ordered Cd0.5Hg0.5Se (Cm, #8), +1.5% biaxial (001) strain at constant perpendicular cell length; Stillinger-Weber (force field); elastic strain energy: 4.620 meV per atom; mean in-plane stress (negative in compression): 1.722 GPa
ordered Mg0.5Cd0.25Hg0.25S0.5Se0.5 (Pmm2, #25), -1.5% equibiaxial strain in (010); PET-MAD-S 1.6 (machine-learned potential); elastic strain energy: 2.947 meV per atom; mean in-plane stress (negative in compression): -1.190 GPa
PbCdSe2 (R-3m, #166), uniaxial [0001] strain of -1%; r2SCAN; elastic strain energy: 0.511 meV per atom; uniaxial stress σ (positive in tension): -0.572 GPa
GaAl2As3 (P3m1, #156), +0.8% equibiaxial strain in (11-20); LDA; elastic strain energy: 1.327 meV per atom; mean in-plane stress (negative in compression): 1.234 GPa
HfSi5C6 (R3, #146), +1.5% equibiaxial strain in (0001); r2SCAN; elastic strain energy: 7.861 meV per atom; mean in-plane stress (negative in compression): 7.389 GPa
HfCoGe2 (P4/nmm, #129), +4.5% equibiaxial strain in (110); PET-OMat-S (machine-learned potential); elastic strain energy: 49.41 meV per atom; mean in-plane stress (negative in compression): 10.19 GPa
RhPdO2 (R-3m), -2% uniaxial strain along [11-20]; PET-OMat-S (machine-learned potential); elastic strain energy: 2.018 meV per atom; uniaxial stress σ (positive in tension): -2.613 GPa
rock-salt SrO (Fm-3m), +1.5% uniaxial strain along [001]; SCAN; elastic strain energy: 1.765 meV per atom; uniaxial stress σ (positive in tension): 2.282 GPa